First-principles data

compound	space group	case	method	result	measured
ScNi	Pm-3m	(110) surface, no spin	DFT (PBEsol)	work function 3.6 eV	-
1T-Te2Ti	-	-	r2SCAN+rVV10	density 6.14 g/cm³; energy above competing phases -35 meV/atom; cohesive energy 4.14 eV/atom; states at Fermi level 0.42 per eV per atom	density 6.28 g/cm³, cohesive energy 3.84 eV per atom (heats of formation)
Cu2NiO5Si	C2/m	-	r2SCAN+U	free path beyond which half of the heat is carried at 300 K by the Boltzmann equation in r2SCAN+U 72.7 nm; share of the heat-carrying phonons' scattering that is by four-phonon collisions at 300 K by the Boltzmann equation in r2SCAN+U 10.3 %	-
CuCdAlTe3	Cm	-	HSE06 hybrid DFT	lattice thermal conductivity along a at 300 K by the Boltzmann equation in HSE06 4.80 W/(m K); lattice thermal conductivity along b at 300 K by the Boltzmann equation in HSE06 5.87 W/(m K); lattice thermal conductivity along c at 300 K by the Boltzmann equation in HSE06 4.90 W/(m K); free path beyond which half of the heat is carried at 300 K by the Boltzmann equation in HSE06 134.1 nm; mean lattice thermal conductivity with one isotope of each element at 300 K by the Boltzmann equation in HSE06 5.27 W/(m K); share of the heat-carrying phonons' scattering that is by four-phonon collisions at 300 K by the Boltzmann equation in HSE06 16.0 %	-
Er4Ge4Na	Pnma	-	r2SCAN, harmonic	root-mean-square displacement of Ge along one axis at 298 K by r2SCAN 0.086 Å	-
Se4Sn3Sr	Pm	-	r2SCAN+rVV10	bulk modulus 33 GPa	-
InTc	I4/mmm	-	revTPSS	energy of formation 0.0 eV per atom	-
HgPm6Se4	Cmcm	-	r2SCAN+rVV10	volume 28 Å³ per atom	-
I2MgO6	P21	-	r2SCAN+U	net moment 0.0 μB per atom	-
CoPdAs4	P2/m	-	r2SCAN meta-GGA	phonon-limited resistivity at 300 K along the best direction in r2SCAN 25.07 μΩ cm	-
BiCaLaO6Sr	P21	-	an optimally tuned hybrid with spin-orbit coupling	computed band gap 4.7 eV	-
Sc2SnTe4	C2/m	-	G₀W₀@r2SCAN (with r2SCAN's spin-orbit coupling added)	computed least direct gap by G0W0 with spin-orbit coupling 1.22 eV; computed excess of the least direct gap over the band gap by G0W0 with spin-orbit coupling 0.63 eV	-